First-principles data

| crystal | symmetry | case | functional | remark | result |
|---|---|---|---|---|---|
| amorphous 2:3:1 indium-gallium-zinc oxide | - | Ga atom (bonded to 4 O; 3.50 Å from the defect) at interstitial H (charge -1; as a hydroxyl; nearest metals In at 2.3 Å, Ga at 2.5 Å, Ga at 2.6 Å, Ga at 2.7 Å and Zn at 3.0 Å) | HSE06 on r2SCAN geometries | such values missed their lab check; a learned potential made the glass; metals trap two of the electrons, and in HSE06 such forms are almost never as stable as charge +1; includes a lasting rearrangement of the glass; the sign means little, as η is near 1 | ⁷¹Ga C_Q -20.2 MHz |
| O in-diffusion at the Si/Ti-terminated C54-TiSi2(131) surface | - | axes a < b < c, the most weakly bound atom of an adsorbed layer of 5.4 O atoms/nm² (4 per cell), with the others left on the surface, from its most stable site up to 2.15 Å deep to that 2.15 to 4.3 Å deep | rev-vdW-DF2 + harmonic transition-state theory | not checked against measurements; metastable, as a structure with another adatom moved lies lower | log₁₀[k(200 °C)/s⁻¹] 3.0; log₁₀[k(300 °C)/s⁻¹] 4.7; log₁₀[k(400 °C)/s⁻¹] 5.9 |
| Hf at the (11-21)[1-100] symmetric tilt grain boundary of hcp Ru | - | substituting for Ru 1.9 Å from the boundary plane, one solute atom per 0.84 nm² | DFT-r2SCAN | this method missed its lab check | solute segregation energy, referenced to a substitutional site in bulk Ru (negative values favour segregation) -0.31 eV |
| c-boron nitride | - | interstitial Pt (Pt_i) diffusion, path: the lowest for long-range travel, charge 0 | DFT-r2SCAN | not checked against measurements | barrier height for migration 4.34 eV; migration volume (positive if pressure raises the barrier) -1.1 Å^3; biaxial strain sensitivity of the activation energy for migration, (001) plane, tension positive, signed minimum over orientations -11 meV/%; maximum ∂E_m/∂ε_biax over orientations, (001) plane, tensile strain positive 102 meV/%; (∂E_m/∂ε)_min over orientations, uniaxial stress along [110], tension positive -20 meV/%; largest (most positive) strain coefficient of the migration energy among orientations, under uniaxial tension along [110] 65 meV/% |
| Si(100)-(2×1) saturated with coadsorbed NH2 and H (one of each per dimer, NH2 in a same-side arrangement along the row) | - | etch step (*Si)2(*SiH)Si(NH2) + HCl(g) → (*Si)2SiCl(NH2) + *SiH2 (HCl breaking the Si-Si dimer bond), 1.18 nm² cell | rev-vdW-DF2//r2SCAN+rVV10 | r2SCAN+rVV10 missed its lab check on barriers; a higher saddle may lie on the way; a proton is already shared or passed in the adsorbed state | intrinsic activation barrier (referenced to the adsorbed reactants) 1.43 eV |
| Zn-Zr codoped zincblende Al0.75Sc0.25N with 4.17% and 4.17% of the cations replaced, respectively | - | stress-free, one quasi-random Al32Sc12Zr2Zn2N48 cell | DFT (LDA) | not checked against measurements | a lattice parameter 4.489 angstrom |
| AlCl overlayer on Al-terminated D023-ZrAl3(110) | - | 1.47 nm² cell | RPBE//rev-vdW-DF2 | not checked against measurements | average binding energy per adsorbate at 9.5 per nm², with negative meaning bound -1.36 eV |
| beta-Si3N4 | P63/m | P on Si's site next to Ti on Si's site, charge -2, spin 1/2, about C1 symmetry, nucleus: Si with 4 N at 1.68 to 1.75 Å, 3.1 Å from the atom with the most spin, the higher in isotropic coupling's size of 2 such | DFT-HSE06 | - | Voronoi atomic spin population ρ 0.006 electrons; integrated s spin density inside the atomic PAW sphere 0.003 electrons; integrated p spin density inside the atomic PAW sphere 0.003 electrons |